Computed values

r²SCAN on HSE06 geometries gives the gallium-vacancy pair (Ga_{Al}–V_{N}) in AlN (charge -2, spin 1/2, about Cs symmetry, nucleus: Al with 3 N at 1.94 to 1.96 Å, 2.71 Å from the atom with the most spin, mean of 2 alike) a quadrupole coupling eQVzz/h of ²⁷Al of 6.20 MHz and a net spin on the atom (in its Voronoi cell) of 0.169 electrons.